Task: estimate the r2SCAN+rVV10 result for CuAu-ordered Ga0.5Al0.5As.
Answer: density 4.52 g/cm³, energy above competing phases 4 meV/atom and cohesive energy 3.74 eV/atom

Q: What does r2SCAN, of the electrons alone, at long wavelengths give for scandium arsenate (space group Cmcm)?
A: The birefringence is 0.071 and the refractive index is 1.861.